Computed values

PBE0 predicts that W2SSe3 [P-3m1] (P-3m1 order with 20% unlike pairs) (remark: doubtful: it includes the strain energy of another functional's geometry) has an energy relative to the P3m1 order of 0.733 meV/atom.
DFT-LDA predicts that InGaP₂ [Cm, monoclinic] (remark: doubtful: it includes the strain energy of another functional's geometry) has an energy relative to the P3m1 order of -7.649 meV/atom.
PBE+D3(BJ) predicts that In₄SeS₃ [P3̄m1, trigonal] (P-3m1 order with 0% unlike pairs) has an energy relative to the P3m1 order of -0.290 meV/atom.
PBE+D4 predicts that Ga4Te3Se [P-3m1] (P-3m1 order with 0% unlike pairs) (remark: doubtful: it includes the strain energy of another functional's geometry) has an energy relative to the P3m1 order of 0.572 meV/atom.